CH₂CHCHC adsorbate on the Si termination of HfSi(210) (axis convention b < c < a)
functional: optB88-vdW//rev-vdW-DF2
remark: the same calculation in rev-vdW-DF2 missed its lab check
energy of formation from CH₄(g) and H₂(g): 3.80 eV